Computed values

According to PBE+D3(BJ), an isolated sheet of WSTe has a formation energy from the elements of -0.33 eV atom⁻¹.

According to PBE+D3(BJ), an isolated sheet of Sb2SeTe2 (bilayer, one layer rotated by 180°, Se over deeper-lying Te) has an adhesion energy between the two layers of 0.416 J m⁻².